DFT results

Rh_4 cluster on monolayer MoSe₂, lowest form found, unreacted with the surface; rev-vdW-DF2 (remark: the same calculation in r2SCAN+rVV10 missed its lab check; rests on an intact structure that is metastable against reacting with the surface); detachment energy of one atom to an isolated adatom: 1.57 eV; energy required to break up into separate 2- and 2-atom clusters on the surface: 1.82 eV
a 6-atom Ru cluster on Cu(100), lowest form found, unreacted with the surface; PBEsol (remark: the same calculation in r2SCAN+rVV10 missed its lab check; the program warned about an electronic state); detachment energy of one atom to an isolated adatom: 2.62 eV
Au_4 on clean Ge(100)-p(2×2) with buckled dimers, lowest form found, unreacted with the surface; r²SCAN+rVV10 (remark: this method missed its lab check; may include a change of the surface itself; an atom lies within the surface; rests on an intact structure that is metastable against reacting with the surface; the flat form isn't level); detachment energy of one atom to an isolated adatom: 0.36 eV
Ir_6 cluster on the clean TiC(100) surface, lowest form found, unreacted with the surface; r²SCAN+rVV10 (remark: this method missed its lab check; a larger cell may hold a lower, longer shape; rests on an intact structure that is metastable against reacting with the surface); detachment energy of one atom to an isolated adatom: 2.05 eV
a 6-atom Ni cluster on hydroxylated α-Al2O3(0001), with 15.3 bridging OH per nm², lowest form found, unreacted with the surface; PBEsol (remark: the same calculation in r2SCAN+rVV10 missed its lab check; may include a change of the surface itself; the program warned about an electronic state; a cluster changed between flat and heaped in this method; the flat form isn't level); detachment energy of one atom to an isolated adatom: 2.55 eV
a 5-atom Pt cluster on bare wurtzite ZnO(10-10), lowest form found, unreacted with the surface; rev-vdW-DF2 (remark: the same calculation in r2SCAN+rVV10 missed its lab check; rests on an intact structure that is metastable against reacting with the surface); detachment energy of one atom to an isolated adatom: 2.00 eV; energy required to break up into separate 3- and 2-atom clusters on the surface: 2.54 eV
Ti_5 adsorbed on F-covered α-cristobalite SiO₂(101) (4.9 F/nm²), lowest form found, unreacted with the surface; PBEsol (remark: the same calculation in r2SCAN+rVV10 missed its lab check; may include a change of the surface itself; rests on an intact structure that is metastable against reacting with the surface; a cluster changed between flat and heaped in this method; its magnetic state differs between methods; the flat form isn't level); detachment energy of one atom to an isolated adatom: 3.84 eV
Au cluster with 5 atoms on Mo(110), lowest form found, unreacted with the surface; PBEsol (remark: the same calculation in r2SCAN+rVV10 missed its lab check; a larger cell may hold a lower, longer shape); detachment energy of one atom to an isolated adatom: 0.18 eV
a 6-atom Cu cluster on bare TiN(111), ending in Ti, lowest form found, unreacted with the surface; r²SCAN+rVV10 (remark: this method missed its lab check; a larger cell may hold a lower, longer shape; the program warned about an electronic state; the slab's magnetism may be an artefact); detachment energy of one atom to an isolated adatom: 0.39 eV
a 4-atom Mg cluster on monolayer WSe2, lowest form found, unreacted with the surface; PBEsol (remark: the same calculation in r2SCAN+rVV10 missed its lab check; the program warned about an electronic state); detachment energy of one atom to an isolated adatom: 0.46 eV
Cu_4 cluster on the clean InP(110) surface, lowest form found, unreacted with the surface; rev-vdW-DF2 (remark: the same calculation in r2SCAN+rVV10 missed its lab check; an atom lies within the surface; may include a change of the surface itself; includes the cost of raising sunken adatoms to the surface; rests on an intact structure that is metastable against reacting with the surface); detachment energy of one atom to an isolated adatom: 0.96 eV
Nb_6 cluster on monolayer MoS₂, lowest form found, unreacted with the surface; rev-vdW-DF2 (remark: the same calculation in r2SCAN+rVV10 missed its lab check; rests on an intact structure that is metastable against reacting with the surface); detachment energy of one atom to an isolated adatom: 3.21 eV; energy required to break up into separate 4- and 2-atom clusters on the surface: 3.51 eV; energy required to break up into separate 3- and 3-atom clusters on the surface: 3.32 eV
Co_3 on θ-TaN(0001) terminated by 1 ML NH at the next N sites, lowest form found, unreacted with the surface; RPBE (remark: the same calculation in r2SCAN+rVV10 missed its lab check; rests on an intact structure that is metastable against reacting with the surface; an idealized termination); detachment energy of one atom to an isolated adatom: 1.92 eV
a 6-atom Al cluster on Ir(111), lowest form found, unreacted with the surface; PBEsol (remark: the same calculation in r2SCAN+rVV10 missed its lab check; a larger cell may hold a lower, longer shape); detachment energy of one atom to an isolated adatom: 0.50 eV
Rh_6 on ML 1T-SnS₂, lowest form found, unreacted with the surface; r²SCAN+rVV10 (remark: this method missed its lab check; a much lower form may have been missed; a larger cell may hold a lower, longer shape; rests on an intact structure that is metastable against reacting with the surface); detachment energy of one atom to an isolated adatom: -0.17 eV
Mo cluster with 5 atoms on Rh(111), lowest form found, unreacted with the surface; RPBE (remark: the same calculation in r2SCAN+rVV10 missed its lab check; rests on an intact structure that is metastable against reacting with the surface); detachment energy of one atom to an isolated adatom: 0.51 eV